Simulation summary

compound & symmetry & system & method & remark & result \\
\hline
AlSb (aluminium antimonide) & - & tin substituting for aluminum, charge state +1 & DFT-PBEsol & - & onsite force constant Φ$_{ii}$ of the tin atom along any direction 8.6 eV/Å² \\
3C-carborundum & F$\bar{4}$3m, No. 216 & tin substituting for silicon, charge-neutral & DFT-PBEsol & from a small supercell, whose images affect the defect strongly & onsite force constant Φ$_{ii}$ of the tin atom along any direction 24.0 eV/Å² \\
monoclinic HfO2 & P21/c & Sn on Hf's site, neutral & DFT-PBEsol & - & on-site force constant of Sn along the softest direction 19.6 eV/Å²; middle eigenvalue of the on-site force-constant matrix of Sn 22.6 eV/Å²; on-site spring constant k$_{max}$ of tin in the direction of greatest stiffness 24.3 eV/Å² \\
ZnInGaO$_4$ (IGZO) & R3m, No. 160 & tin substituting for zinc, ordered host, defect in charge state +2 & hybrid DFT (HSE06) & its small supercell probably lowers the symmetry & on-site force constant of Sn along the softest direction 26.3 eV/Å²; middle eigenvalue of the on-site force-constant matrix of Sn 30.4 eV/Å²; on-site spring constant k$_{max}$ of tin in the direction of greatest stiffness 30.4 eV/Å² \\
zinc-blende GaAs & F-43m & Sn on Ga's site, charge +1 & DFT-PBEsol & - & onsite force constant Φ$_{ii}$ of the tin atom along any direction 10.7 eV/Å² \\
diamond (carbon) & - & tin at a substitutional site, charge-neutral & DFT-PBEsol & from a small supercell, whose images affect the defect strongly & onsite force constant Φ$_{ii}$ of the tin atom along any direction 51.9 eV/Å² \\
ZnSe (zinc monoselenide) & - & tin substituting for zinc, charge state +2 & DFT (r2SCAN) & - & onsite force constant Φ$_{ii}$ of the tin atom along any direction 11.7 eV/Å² \\
MgO & Fm-3m & Sn on Mg's site, charge +2 & DFT-PBEsol & - & onsite force constant Φ$_{ii}$ of the tin atom along any direction 29.4 eV/Å² \\
InP (indium monophosphide) & - & tin substituting for phosphorus, charge state -1 & DFT (r2SCAN) & - & onsite force constant Φ$_{ii}$ of the tin atom along any direction 11.2 eV/Å² \\
zinc blende boron monophosphide & - & tin substituting for phosphorus, charge state -1 & DFT-PBEsol & - & onsite force constant Φ$_{ii}$ of the tin atom along any direction 19.9 eV/Å² \\
BN & F-43m & Sn on B's site, charge +1 & hybrid DFT (HSE06) & from a small supercell, whose images affect the defect strongly & onsite force constant Φ$_{ii}$ of the tin atom along any direction 48.4 eV/Å² \\
diamond-cubic Ge & Fd-3m & Sn on Ge's site, neutral & DFT-PBEsol & the host's gap nearly or wholly closes in this functional & onsite force constant Φ$_{ii}$ of the tin atom along any direction 10.8 eV/Å² \\